First-principles data

crystal	system	functional	remark	result
amorphous SiO$_2$ with 4.1×10¹⁴ OH/cm²	tetrakis(dimethylamido)hafnium adsorbed on a full inhibitor layer of 1,3-diisopropylimidazol-2-ylidene (bound by IiPr + H* → C9H17N2*; 0.7 per nm²), 1.45 nm² surface unit cell	r2SCAN+rVV10	one patch of a glass that a learned potential made; the slab has a lower form	minimum interatomic distance between N of the adsorbed molecule and H of the substrate surface 1.53 angstrom; minimum interatomic distance between Hf of the adsorbed molecule and O of the substrate surface 2.27 angstrom; z(Hf, precursor) − z(top heavy atom, undisturbed layer) -0.1 angstrom; net Bader charge of the adsorbed molecule 0.08 e
amorphous Si$_3$N$_4$ with 4.3×10¹⁴ cm⁻² NH$_2$ and 4.3×10¹⁴ cm⁻² NH	tetrakis(dimethylamido)titanium adsorbed, 1.16 nm² surface unit cell	r2SCAN+rVV10	one patch of a glass that a learned potential made; the slab has a lower form	minimum interatomic distance between N of the adsorbed molecule and H of the substrate surface 2.11 angstrom; net Bader charge of the adsorbed molecule 0.01 e